Computed values

- reaction WHF(g) + e⁻ → WH(g) + F⁻(g): r2SCAN-D4//ωB97X-D3(BJ) (remark: not checked against measurements) reaction threshold energy from thermochemistry at 0 K 2.39 eV
- gas-phase dissociative electron attachment e⁻ + AlCpMe2 → AlCpMe + CH3⁻: CCSD(T)//ωB97X-D3(BJ) (remark: not checked against measurements) reaction threshold energy from thermochemistry at 0 K 3.24 eV
- the gas-phase dissociative ionization e⁻ + RuBr(CO)2 → RuBr(CO) + CO⁺ + 2 e⁻: CCSD(T)//ωB97X-D3(BJ) (remark: not checked against measurements; a ground state's spin is unsure) reaction threshold energy from thermochemistry at 0 K 16.09 eV
- the gas-phase dissociative ionization e⁻ + Me2S → CH3SCH2⁺ + H + 2 e⁻, parent molecule: dimethyl sulfide: ωB97M-V//ωB97X-D3(BJ) (remark: not checked against measurements) reaction threshold energy from thermochemistry at 0 K 10.91 eV
- gas-phase dissociative electron attachment e⁻ + HfCl4(thf) → HfCl3(thf)⁻ + Cl, thf: tetrahydrofuran: B2GP-PLYP-D3(BJ)//ωB97X-D3(BJ) (remark: not checked against measurements) reaction threshold energy from thermochemistry at 0 K 4.50 eV
- gas-phase dissociative electron attachment e⁻ + GeEt2 → GeEt + C2H5⁻: B2GP-PLYP-D3(BJ)//ωB97X-D3(BJ) (remark: not checked against measurements) reaction threshold energy from thermochemistry at 0 K 2.86 eV
- dissociative electron attachment to gas-phase Si(OH)4 forming OH⁻ and Si(OH)3: r2SCAN-D4//ωB97X-D3(BJ) (remark: not checked against measurements) reaction threshold energy from thermochemistry at 0 K 3.99 eV
- gas-phase dissociative electron attachment e⁻ + RhCp(C2Me2)(CO) → RhCp(C2Me2)⁻ + CO, C2Me2: 2-butyne: ωB97M-V//ωB97X-D3(BJ) (remark: not checked against measurements; far from the other functionals) reaction threshold energy from thermochemistry at 0 K 0.45 eV
- dissociative electron attachment to gas-phase Sc(OH)2 forming OH⁻ and Sc(OH): CCSD(T)//ωB97X-D3(BJ) (remark: not checked against measurements) reaction threshold energy from thermochemistry at 0 K 3.36 eV
- F atom elimination from gaseous CF2=CH upon electron capture to leave the C2HF⁻ anion, parent molecule: 2,2-difluorovinyl radical: r2SCAN-D4//ωB97X-D3(BJ) (remark: not checked against measurements) reaction threshold energy from thermochemistry at 0 K 3.08 eV
- the gas-phase dissociative electron attachment e⁻ + GaMe2I → GaMeI + CH3⁻: PBE0-D3(BJ)//ωB97X-D3(BJ) (remark: not checked against measurements) reaction threshold energy from thermochemistry at 0 K 3.10 eV
- gas-phase Mo(N2)⁺ production via e⁻ + Mo(CO)(N2) → Mo(N2)⁺ + CO + 2e⁻: B2GP-PLYP-D3(BJ)//ωB97X-D3(BJ) (remark: not checked against measurements; a ground state's spin is unsure) reaction threshold energy from thermochemistry at 0 K 7.54 eV
- electron-induced loss of a singly charged iodine cation from gas-phase TaOI2 leaving neutral TaOI and 2 free electrons: r2SCAN-D4//ωB97X-D3(BJ) (remark: not checked against measurements; includes a large, rough spin-orbit shift; a ground state's spin is unsure) reaction threshold energy from thermochemistry at 0 K 14.20 eV
- gas-phase ion-pair formation e⁻ + AuCl(CNMe) → AuCl⁻ + CNMe⁺ + e⁻, CNMe: methyl isocyanide: r2SCAN-D4//ωB97X-D3(BJ) (remark: not checked against measurements) reaction threshold energy from thermochemistry at 0 K 11.93 eV
- gas-phase ion-pair formation e⁻ + TaMe5 → TaMe4⁺ + CH3⁻ + e⁻: PBE0-D3(BJ)//ωB97X-D3(BJ) (remark: not checked against measurements) reaction threshold energy from thermochemistry at 0 K 7.98 eV
- e + C(OH) → C+ + OH- + e (ion-pair production, gas phase): ωB97M-V//ωB97X-D3(BJ) (remark: not checked against measurements) reaction threshold energy from thermochemistry at 0 K 15.18 eV